[r²SCAN] LiMgO(10-10) surface (P-3m1): electron work function = 3.08 eV